Calculated properties

orthorhombic Sr2MgAs2 in Ibam, no. 72 by HSE06 => calculated E_g (direct) 1.90 eV
tetragonal CdBeTe2 in P-4m2, no. 115 by HSE06 => calculated E_g (direct) 2.50 eV, calculated electronic band gap E_g with SOC included 2.05 eV
RaMn2As2 in I4/mmm by HSE06 => calculated E_g (direct) 1.39 eV
monoclinic Na4CdO3 in Cc, no. 9 by HSE06 => calculated E_g (direct) 2.36 eV
monoclinic TeSe5 in C2, no. 5 by HSE06 => calculated E_g (direct) 1.49 eV, calculated electronic band gap E_g with SOC included 1.32 eV
SrSnS3 in Pnma by HSE06+D3 => calculated E_g (direct) 1.94 eV, mass density 4.64 g/cm³, decomposition energy (negative if stable) -32 meV atom⁻¹
trigonal Zn2Mn2Nb2O9 in P-3c1, no. 165 by HSE06 => calculated E_g (direct) 3.33 eV, calculated electronic band gap E_g with SOC included 3.02 eV
Cu2ZnSiSe4 in Pmn21 by HSE06 => calculated E_g (direct) 1.68 eV, calculated electronic band gap E_g with SOC included 1.65 eV, mass density 5.17 g/cm³, decomposition energy (negative if stable) -15 meV atom⁻¹; vs measured: smallest direct gap 2.35 eV (wurtz-stannite, 300 K), band gap 2.2 eV (wurtz-stannite, indirect, E parallel to c, extrapolated to 0 K), density 5.22 g/cm³ (orthorhombic)
Sc4SeS5 in Cm by HSE06 => calculated E_g (direct) 2.26 eV
monoclinic ordered CuAlTe1.5S0.5 in C2, no. 5 by HSE06 => calculated E_g (direct) 2.10 eV, calculated electronic band gap E_g with SOC included 1.98 eV, mass density 4.92 g/cm³, decomposition energy (negative if stable) 33 meV atom⁻¹
monoclinic CaGd2Te4 in P2/m, no. 10 by HSE06 => calculated E_g (direct) 1.22 eV, calculated electronic band gap E_g with SOC included 0.95 eV
tetragonal ordered Sr0.5Ca0.5Cl2 in I41/a, no. 88 by HSE06 => calculated E_g (direct) 6.55 eV
BaFeF4 in Cmc21 by HSE06 => calculated E_g (direct) 4.08 eV, calculated electronic band gap E_g with SOC included 4.05 eV
LiAlSi2O6 in C2/c by HSE06 => calculated E_g (direct) 7.65 eV, mass density 3.17 g/cm³, decomposition energy (negative if stable) 30 meV atom⁻¹; vs measured: density 3.1 g/cm³ (alpha spodumene)
trigonal BiGeTe3 in P-31m, no. 162 by HSE06 => calculated E_g (direct) 0.83 eV
orthorhombic aluminium orthovanadate in Cmcm, no. 63 by HSE06 => calculated E_g (direct) 4.75 eV
KCuZrTe3 in Pnma by HSE06 => calculated E_g (direct) 0.64 eV
monoclinic Ca3Nb2O8 in C2/m, no. 12 by HSE06 => calculated E_g (direct) 5.81 eV
ZrSnO4 in Cmmm by PBEsol => calculated E_g (direct) 2.15 eV
monoclinic HgTeI in C2/m, no. 12 by HSE06 => calculated E_g (direct) 1.61 eV, calculated electronic band gap E_g with SOC included 1.25 eV
alpha-SrSiO3 in C2/c by HSE06 => calculated E_g (direct) 6.53 eV
monoclinic DyTiO3Cl in C2/m, no. 12 by HSE06 (remark: 4f levels left out) => calculated E_g (direct) 5.00 eV, calculated electronic band gap E_g with SOC included 4.97 eV
V3O6(AsO4) in P-4m2 by r2SCAN+U => calculated E_g (direct) 1.96 eV
forsterite (Mg2SiO4) in Pnma by r2SCAN0 => calculated E_g (direct) 8.07 eV, mass density 3.29 g/cm³, decomposition energy (negative if stable) -26 meV atom⁻¹; vs measured: band gap 8.4 eV (forsterite, single crystal), density 3.22 g/cm³ (forsterite, theoretical density)